Simulation summary

At the optPBE-vdW level, the β-LiSn(001) surface (17.1-Å-thick slab) (remark: doubtful: it includes the strain energy of another functional's geometry) shows a γ_surf of 0.7 J m-2.

According to LDA, the HfPTe(010) surface (Immm) (11.1-Å-thick slab) has an electronic density of states near the Fermi level (within about 0.2 eV) of 0.095 states/eV per atom.

According to HISS, the Cu2SnSSe2(110) surface (Cmc21) (11.8-Å-thick slab) has a conduction band minimum below the vacuum level of 4.8 eV.

According to PBEsol, a neutral Zn-on-Ni antisite (site 1 of 2) in MnNi6Zn (P-6m2) (24-atom cell) has an average displacement of first-nearest-neighbor atoms away from the defect site of 0.020 angstrom and a displacement d_max of the most displaced host atom of 0.049 angstrom.

According to PBEsol, a Ti_{Sn}^× center in Ti2CuSn (P4/mmm) (32-atom supercell) has an electronic density of states near the Fermi level (within about 0.4 eV) of 1.089 states/eV per atom.

At the r2SCAN level, the NaAg2TlSe2(11-20) surface (P-3m1) (11.1-Å-thick slab) shows a calculated band gap of 0.9 eV.

At the r2SCAN level, a thin (10-10)-oriented layer of YRhZn (~12 Å thick, indexed on the ordered crystal's axes, outermost Rh replaced by Ir) shows an electronic density of states near the Fermi level (within about 0.2 eV) of 0.356 states/eV per atom.

At the SevenNet-l3i5 (machine-learned potential) level, Fe10GaSn5 (Immm) (remark: doubtful: it relaxed to a cell whose proportions differ from the given one's by over 8%) shows a compression modulus of 129 GPa.

At the LDA level, a Hf_{Zr} center in a sheet of ZrSe2I2 (16.7% Hf doping) shows a conduction band minimum below the vacuum level of 4.7 eV.

At the PBEsol+U level, an Ir_{Cd} center in CdCN2 (R-3m) (on 1 of 8 sublattice sites) (remark: doubtful) shows a net spin magnetic moment per cell of 0.015 μB and a largest atomic spin magnetic moment of 0.005 μB.

At the HSE06 level, a Ca_{La} center in La4AgGa (P4/mcc) (on 1 of 16 sublattice sites) shows an electronic density of states near the Fermi level (within about 0.4 eV) of 0.999 states/eV per atom.

At the PET-OMAD-S (machine-learned potential) level, Ta substituting for Sc (next to 3 C) in Sc8C3O (R-3m) (1 in 16) shows an energy of substitution of -0.3 eV.